formula & space group & functional & remark & result \\
\hline
Ta2AuZn & P4/mmm & PET-OMat-S (machine-learned potential) & - & Hill shear modulus 67.99 GPa; Hill-averaged Young's modulus 179.7 GPa; C11 261.8 GPa; C12 111.2 GPa; C13 130.7 GPa; C33 241.3 GPa \\
Pb2MnTeO6 & Fm-3m & PBEsol+U & not the ground state & maximum spin magnetic moment on a single atom 4.579 μB \\